Ge3Si (space group P3m1), +1.5% biaxial strain in the (0001) plane, other dimensions held | PBEsol (remark: without LO-TO splitting) | ω_max(Γ): 383 cm⁻¹
orthorhombic tridymite (silicon(IV) oxide) (space group C2221, No. 20) | HSE06@PBE | calculated E_gap: 7.41 eV; vs expt.: SiO2 (amorphous, fused silica): band gap 8.9 eV
PtFeSr (space group Imma, No. 74), under uniaxial strain of -2.4% in the [100] direction | PBEsol | a-axis lattice constant: 5.019 Å | cell parameter along the b axis: 5.700 Å | lattice parameter c: 7.724 Å | volumetric mass density: 10.18 g cm⁻³ | ⟨d_NN⟩: 2.753 Å | shortest bond length from Sr to its first coordination sphere: 3.041 Å
Cu2MgCd3O6 (space group P31m, No. 157) | PET-OMat-S (machine-learned potential) (remark: without LO-TO splitting) | ω_max(Γ): 523 cm⁻¹
IrLaSi3 (space group I4mm, No. 107), (001) biaxial strain, ε = -2% | PBEsol (remark: without LO-TO splitting) | ω_max(Γ): 395 cm⁻¹
Tl2ZnCl4 (thallium tetrachlorozincate) (space group P21, No. 4) | PET-OMat-S (machine-learned potential) | min. optical phonon freq. at Γ (imag. as negative): 18.39 cm⁻¹
GaIn6N2As5 (space group R3m, No. 160) | PET-MAD-S 1.6 (machine-learned potential) | E_form: -0.14 eV atom⁻¹
NbW3S8 (space group P-6m2, No. 187), (0001) biaxial strain, ε = +3% | PBE+D3(BJ) | strain perpendicular to the (0001) plane: -0.795 %